Calculated properties

When BaCuCrTe3 (P21/m) is calculated with MACE-MPA-0 (machine-learned potential), the shear modulus (Hill average) is 19.01 GPa, the Young's modulus (Hill average) is 48.15 GPa, the Poisson's ratio (Hill average) is 0.267, the longitudinal speed of sound in a polycrystal is 3.150 km/s, the transverse speed of sound in a polycrystal is 1.777 km/s and the elastic Debye temperature is 191.1 K.
When ZrRuIrAl (F-43m) is calculated with PET-OMat-S+D3(BJ) (machine-learned potential), the shear modulus (Hill average) is 111.8 GPa, the Young's modulus (Hill average) is 286.3 GPa, the elastic constant C11 is 375.6 GPa, the elastic constant C12 is 137.8 GPa, the elastic constant C44 is 107.3 GPa and the Poisson's ratio (Hill average) is 0.280.
When In2AlAs3 (P-3m1) is calculated with MACE-MPA-0 (machine-learned potential), the shear modulus (Hill average) is 28.31 GPa, the Young's modulus (Hill average) is 74.56 GPa, the elastic constant C11 is 106.3 GPa, the elastic constant C12 is 45.94 GPa, the elastic constant C13 is 52.48 GPa and the elastic constant C33 is 96.53 GPa.
We ran DFT-PBEsol on CaSnSe2 (P4/mmm) and found that its shear modulus (Hill average) is 29.38 GPa, its Young's modulus (Hill average) is 74.68 GPa, its elastic constant C11 is 96.25 GPa, its elastic constant C12 is 51.00 GPa, its elastic constant C13 is 16.08 GPa and its elastic constant C33 is 130.4 GPa.
When Y3Ag2Al (C2/m) is calculated with PET-OMAD-S (machine-learned potential), the shear modulus (Hill average) is 27.37 GPa, the Young's modulus (Hill average) is 72.25 GPa, the Poisson's ratio (Hill average) is 0.320, the longitudinal speed of sound in a polycrystal is 4.108 km/s, the transverse speed of sound in a polycrystal is 2.115 km/s and the elastic Debye temperature is 247.8 K.
We ran PET-OMat-S (machine-learned potential) on Y3Sc5C2N2S4 (Cm) and found that its shear modulus (Hill average) is 82.29 GPa, its Young's modulus (Hill average) is 200.7 GPa, its highest zone-centre vibration of the computed cell is 540.7 cm⁻¹, its energy of mixing from Y4CNS2 and Sc4CNS2 in the P2/m structure is 31.74 meV/atom, its Poisson's ratio (Hill average) is 0.219 and its longitudinal speed of sound in a polycrystal is 7.298 km/s.
When Ba4PoI4 (C2/m) is calculated with PET-MAD-S 1.6 (machine-learned potential), the shear modulus (Hill average) is 6.73 GPa, the Young's modulus (Hill average) is 17.71 GPa, the Poisson's ratio (Hill average) is 0.315, the longitudinal speed of sound in a polycrystal is 2.248 km/s, the transverse speed of sound in a polycrystal is 1.170 km/s and the elastic Debye temperature is 107.6 K.
We ran MACE-MPA-0 (machine-learned potential) on SrGaBi (Pnma) and found that its shear modulus (Hill average) is 15.04 GPa, its Young's modulus (Hill average) is 39.04 GPa, its Poisson's ratio (Hill average) is 0.298, its longitudinal speed of sound in a polycrystal is 2.892 km/s, its transverse speed of sound in a polycrystal is 1.552 km/s and its elastic Debye temperature is 161.7 K.
We ran PET-MAD-S 1.6 (machine-learned potential) on AlInN2 (Cmmm) and found that its shear modulus (Hill average) is 75.46 GPa, its Young's modulus (Hill average) is 196.3 GPa, its energy of mixing from AlN and InN in the P42/mnm structure is 41.83 meV/atom, its Poisson's ratio (Hill average) is 0.301, its Vickers hardness (empirical estimate) is 11.39 GPa and its longitudinal speed of sound in a polycrystal is 7.077 km/s.
We ran PET-OMat-S (machine-learned potential) on Hf3Ni4Ge2Si2 (Immm) and found that its shear modulus (Hill average) is 88.73 GPa, its Young's modulus (Hill average) is 225.1 GPa, its highest zone-centre vibration of the computed cell is 395.7 cm⁻¹, its Poisson's ratio (Hill average) is 0.269, its longitudinal speed of sound in a polycrystal is 5.261 km/s and its transverse speed of sound in a polycrystal is 2.960 km/s.
We ran MACE-MPA-0+D3(BJ) (machine-learned potential) on Rh4BiP3S4 (R3) and found that its shear modulus (Hill average) is 78.17 GPa, its Young's modulus (Hill average) is 202.7 GPa, its highest zone-centre vibration of the computed cell is 373.5 cm⁻¹, its energy of mixing from RhBiS and RhPS in the P213 structure is 67.52 meV/atom, its Poisson's ratio (Hill average) is 0.296 and its longitudinal speed of sound in a polycrystal is 6.148 km/s.
When HgCN2 (C2/m) is calculated with DFT-PBEsol, the shear modulus (Hill average) is 11.69 GPa, the Young's modulus (Hill average) is 33.59 GPa, the Poisson's ratio (Hill average) is 0.437, the longitudinal speed of sound in a polycrystal is 3.821 km/s, the transverse speed of sound in a polycrystal is 1.277 km/s and the elastic Debye temperature is 179.7 K.